| Formula | Case | Theory | Remark | Result |
|---|---|---|---|---|
| amorphous InGaZnO4 of low density (4.75 g/cm³) | Ga atom (bonded to 4 O at 1.82 to 1.88 Å) (the lower in coupling of 2 such), defect-free, quenched sample 4 | HSE06 on r²SCAN geometries | such values missed their lab check; a learned potential made the glass | C_Q(⁷¹Ga) 14.9 MHz |
| amorphous phase of In-Ga-Zn-O with 1:3:2 cation stoichiometry | Ga atom (bonded to 4 O; 3.65 Å from the defect) at interstitial H (charge +1; as a hydroxyl; nearest metals Ga at 2.4 Å, In at 2.7 Å, In at 2.7 Å, Ga at 3.0 Å and Zn at 3.3 Å) | LAK on r²SCAN geometries | such values missed their lab check; a learned potential made the glass | C_Q(⁷¹Ga) 14.2 MHz |
| non-crystalline In-Ga oxide of metal composition In:Ga = 1:5 | Ga atom (bonded to 4 O; 3.37 Å from the defect) at an O vacancy holding one H (charge -1; as H on metal; the missing O was bonded to 3 Ga; nearest metals Ga at 1.9 Å, Ga at 2.0 Å, Ga at 2.6 Å, Ga at 3.2 Å and Ga at 3.4 Å) | r²SCAN | such values missed their lab check; a learned potential made the glass; metals trap two of the electrons, and in HSE06 such forms are almost never as stable as charge +1 | C_Q(⁷¹Ga) 20.3 MHz; electric field gradient asymmetry parameter 0.32 |
| amorphous In-Ga oxide (In:Ga = 1:1) | Ga atom (bonded to 6 O at 1.86 to 2.15 Å), defect-free, quenched sample 3 | r²SCAN with semicore states | such values missed their lab check; a learned potential made the glass | C_Q(⁷¹Ga) -24.7 MHz |
| amorphous phase of In-Ga-Zn-O with 2:1:2 cation stoichiometry | Ga atom (bonded to 5 O; 3.55 Å from the defect) at an O vacancy holding one H (charge +1; as H on metal; the missing O was bonded to 1 In, 1 Ga and 1 Zn; nearest metals Ga at 1.8 Å, Zn at 1.9 Å, In at 2.2 Å, In at 3.5 Å and Ga at 3.5 Å) | LAK on r²SCAN geometries | such values missed their lab check; a learned potential made the glass | C_Q(⁷¹Ga) 16.1 MHz |
| glassy Ga$_2$O$_3$ | Ga atom (bonded to 4 O; to 5 O without the defect; 3.86 Å from the defect) at interstitial H (charge -1; as H on metal; nearest metals Ga at 1.6 Å, Ga at 2.5 Å, Ga at 2.6 Å, Ga at 2.8 Å and Ga at 3.7 Å) | r²SCAN | such values missed their lab check; a learned potential made the glass; usually not the lowest form at this charge; includes a lasting rearrangement of the glass | C_Q(⁷¹Ga) 9.7 MHz; electric field gradient asymmetry parameter 0.57 |
| amorphous phase of In-Ga-Zn-O with 2:2:1 cation stoichiometry | Ga atom (bonded to 4 O; 3.45 Å from the defect) at interstitial H (charge -1; as a hydroxyl; nearest metals Ga at 2.3 Å, Ga at 2.8 Å, In at 2.9 Å, Zn at 2.9 Å and In at 3.3 Å) | r²SCAN | such values missed their lab check; a learned potential made the glass; metals trap two of the electrons, and in HSE06 such forms are almost never as stable as charge +1; includes a lasting rearrangement of the glass; the sign means little, as η is near 1 | C_Q(⁷¹Ga) -17.3 MHz; electric field gradient asymmetry parameter 0.94 |
| amorphous phase of In-Ga-Zn-O with 3:1:2 cation stoichiometry | Ga atom (bonded to 4 O; 3.16 Å from the defect) at interstitial H (charge +1; as a hydroxyl; nearest metals Zn at 2.4 Å, In at 2.5 Å, In at 2.7 Å, Ga at 3.0 Å and In at 3.0 Å) | HSE06 on r²SCAN geometries | such values missed their lab check; a learned potential made the glass | C_Q(⁷¹Ga) -16.8 MHz |
| non-crystalline Ga-Zn oxide of metal composition Ga:Zn = 5:1 | Ga atom (bonded to 4 O; 2.90 Å from the defect) at interstitial H (charge -1; as H on metal; nearest metals Ga at 1.7 Å, Ga at 2.0 Å, Ga at 2.2 Å, Ga at 2.7 Å and Ga at 2.9 Å) | LAK on r²SCAN geometries | such values missed their lab check; a learned potential made the glass; usually not the lowest form at this charge | C_Q(⁷¹Ga) -18.2 MHz |